Computed values

Formula & System & Theory & Remark & Initial-state contribution to the Ga 1s binding energy shift from the average over Ga atoms in the defect-free film [eV] & Initial-state ΔBE(Ga 1s) vs. the same atom without the defect [eV] \\
\hline
a-InGaZnO$_4$ obtained at a quenching rate of 270 K ps⁻¹ & Ga atom (bonded to 4 O; 3.97 Å from the defect) (the lower in shift of 2 such) at interstitial H (charge -1; as H on metal; nearest metals Zn at 1.6 Å, In at 1.8 Å, Ga at 2.5 Å, Zn at 3.0 Å and In at 3.2 Å) & r2SCAN meta-GGA & not checked against measurements; a learned potential made the glass; usually not the lowest form at this charge; without the cell's charged background, about 0.2 eV higher per unit of positive charge; with the core hole its sign may differ & -0.28 & -0.08 \\